Computed values

trigonal SnInAgCu (#156), biaxially strained by +3% in the (10-10) plane, cell otherwise fixed by DFT (PBEsol) -> density of states N(E) averaged over approximately E_F ± 0.2 eV 0.395 states/eV per atom, Fermi velocity averaged over the Fermi surface 9.281 10⁵ m/s, energy difference ΔE with respect to the unstrained lattice 15.96 meV per atom, direction-averaged in-plane stress σ_ip (positive for tension) 4.019 GPa
TiNiSi2 (P4/mmm), +0.8% uniaxial strain along [001] by DFT-LDA -> density of states N(E) averaged over approximately E_F ± 0.2 eV 0.472 states/eV per atom, Fermi velocity averaged over the Fermi surface 4.311 10⁵ m/s, energy difference ΔE with respect to the unstrained lattice 0.535 meV per atom, uniaxial stress σ (positive in tension) 1.671 GPa
orthorhombic Nb3TaAsP3 (#25), uniaxial strain ε = +1.5% along [100] by AM05 (remark: doubtful) -> density of states N(E) averaged over approximately E_F ± 0.2 eV 0.116 states/eV per atom
hexagonal Ag2La (#191) by MS2 -> density of states N(E) averaged over approximately E_F ± 0.2 eV 0.825 states/eV per atom